DFT results

PbSnCl$_{6}$ [R-3] by r2SCAN+rVV10 => electron eff. mass (ab plane) 1.8 m0, m$_{e}$* along c 1.4 m0
Ag2SeO4 [Fddd] by r2SCAN meta-GGA => formation energy relative to the convex hull 0.0 meV/atom, atomisation energy per atom 3.34 eV/atom, density ρ 5.77 g/cm^3
BaAg2O3 [Pmmn] by r2SCAN meta-GGA => mean atomic volume 17.1 Å^3/atom
V$_{2}$CrMn$_{3}$ [P4/mmm] by r2SCAN meta-GGA (remark: metallic, and in good metals electrons carry most of the heat) => ratio of bulk to shear moduli (K/G) 1.08, longitudinal sound velocity 5.68 km/s, v$_{t}$ 3.66 km/s, mean sound velocity v$_{m}$ 4.02 km/s, θ$_{Debye}$ 500 K, minimum lattice thermal conductivity κ$_{min}$ 1.3 W/mK